Compound	Case	Method	Remark	Ground-state partial charge on O from Bader analysis [e]	Final-state Bader charge of O, including the core-hole charge [e]
hydroxylated α-cristobalite SiO2(101) (single silanols, 4.9 OH/nm²)	surface O atom (bonded to Si, and to W of the adsorbate; 0.1 Å above the adsorbate-free surface's top heavy atom) beside the adsorbed product of the step O-WF5* + H2O → O-WF4(OH)* + HF (earlier: WF6 binds at O-H and loses F as HF), adsorption density 0.61 nm⁻²	r²SCAN on r²SCAN+rVV10 geometries	the product may have lower forms	-1.32	-0.80